Q: What does r2SCAN+rVV10, averaged at 300 K give for the barium yttrium copper selenide BaYCuSe3 [Cmcm, #63]?
A: The direction-averaged hole mass is 0.74 m₀.

Q: What does r2SCAN+rVV10, averaged at 300 K give for BiTe2Br4 [P-1, #2]?
A: The direction-averaged hole mass is 4.12 m₀.

Q: What does a calculation of effective masses (r2SCAN on HSE06's structure, without spin-orbit coupling) give for thiogallate-type CdAl2S4?
A: The direction-averaged hole mass is 2.89 m₀, the electron DOS mass is 0.29 m₀, the electron effective mass in the lightest direction is 0.27 m₀, the heaviest principal electron mass is 0.38 m₀, the energy of the next band above the CBM at the same k-point, relative to the CBM is 0.60 eV and the m*_DOS,h is 8.47 m₀.

Task: estimate the r2SCAN+rVV10, averaged at 300 K result for the thorium tantalum nitride ThTaN3 [Pm-3m, #221].
Answer: direction-averaged hole mass 0.30 m₀